crystal & space group & theory & result \\
\hline
Ni2RhTe4 & P-1, No. 2 & r2SCAN & perceptual lightness L* 77; a* value 0.00; yellowness (b*) 3; CIELAB chroma C* 3 \\
KCe(CO3)2 & C2/c, No. 15 & r2SCAN+U & magnetic moment at the Ce site 0.95 μB \\